Experiment gives GeTe (R3m) a hole mass of 0.3 m_e (2e+20 carriers per cm³, density-of-states). With r²SCAN+rVV10, averaged at 300 K, we obtain for alpha-germanium telluride (space group R3m) an avg. m_h* of 0.17 m0.